Computed values

Compound & Space group & Case & Theory & Lowest ω$_{opt}$(Γ) (< 0 if imaginary) [cm⁻¹] \\
\hline
HfNbTi2N4 & Cmmm & - & PET-OMAD-S (machine-learned potential) & -131.0 \\
stannite-type CuMn$_2$InSe$_4$ & - & biaxial ε$_∥$ = -2.25%, (001) plane & HSE06 & 57.74 \\